First-principles data

Within r2SCAN, an interstitial Y atom in amorphous hydrogenated silicon carbonitride, a-SiCN:H, containing 39 at.% H (charge state q = +2, electron chemical potential at midgap, average over the cells' most stable sites) (remark: not checked against measurements; the glass is a bond-switching model; charge or spin leaves the guest in some cells; the glass settled further in some cells) is found to have a heat of solution relative to bulk Y of 1.51 eV and a solution energy with a gas-phase Y atom as reference of -2.60 eV.